Simulation summary

- a-InGaZnO$_4$, O atom (bonded to 1 In, 1 Ga and 1 Zn; to 2 In, 1 Ga and 1 Zn without the defect; 2.59 Å from the defect) at interstitial H (charge -1; as a hydroxyl; nearest metals Zn at 2.4 Å, Ga at 2.4 Å, Zn at 2.5 Å, In at 2.7 Å and In at 2.8 Å): r²SCAN (remark: such values missed their lab check; a learned potential made the glass; metals trap two of the electrons, and in HSE06 such forms are almost never as stable as charge +1) ¹⁷O NMR quadrupolar coupling parameter C_Q 4.91 MHz, asymmetry η$_Q$ of the quadrupole coupling tensor 0.59